First-principles data

compound; space group; expt.; functional; remark; result
ZrAs2S6; #84; -; DFT (r2SCAN); -; "orientationally averaged electronic relative permittivity εr,∞ 6.266; mean long-wavelength refractive index 2.503"
LaY2H6F3; #166; -; DFT-PBEsol; -; orientationally averaged electronic relative permittivity εr,∞ 4.714
K3AgSe2O8; #164; -; DFT-PBE; -; "orientationally averaged electronic relative permittivity εr,∞ 3.022; mean long-wavelength refractive index 1.738; optical birefringence (extraordinary minus ordinary) -0.017"
SnGe2N4; #11; -; DFT-PBEsol; doubtful; "orientationally averaged electronic relative permittivity εr,∞ 5.732; mean long-wavelength refractive index 2.394"
cesium silver antimony chloride double perovskite; -; -; DFT-PBEsol; -; "orientationally averaged electronic relative permittivity εr,∞ 4.868; mean long-wavelength refractive index 2.206; optical birefringence (extraordinary minus ordinary) 0.000"
InAlGaN3; #9; -; DFT-PBEsol; -; "orientationally averaged electronic relative permittivity εr,∞ 6.034; mean long-wavelength refractive index 2.456"
ordered Zr0.5Ti0.5O2; #26; Zr0.5Ti0.5O2 (Pbcn): refractive index = 2.2 (film, at 500 nm); DFT-PBEsol; -; "orientationally averaged electronic relative permittivity εr,∞ 3.821; mean long-wavelength refractive index 1.955"
BaSr2HfTi2O9; #164; -; DFT-PBE; -; "orientationally averaged electronic relative permittivity εr,∞ 5.639; mean long-wavelength refractive index 2.375; optical birefringence (extraordinary minus ordinary) -0.008"
CeHf3O8; #221; -; DFT-PBEsol; -; "orientationally averaged electronic relative permittivity εr,∞ 5.976; mean long-wavelength refractive index 2.445; optical birefringence (extraordinary minus ordinary) 0.000"
ordered Al0.5In0.5GaO3; #146; -; DFT-PBEsol; -; "orientationally averaged electronic relative permittivity εr,∞ 4.247; mean long-wavelength refractive index 2.061; optical birefringence (extraordinary minus ordinary) -0.054"
Be6Te5S; Cm; -; DFT-PBEsol; -; "orientationally averaged electronic relative permittivity εr,∞ 7.346; mean long-wavelength refractive index 2.710"
AlBN2; #115; -; PBEsol+D3(BJ); -; orientationally averaged electronic relative permittivity εr,∞ 4.877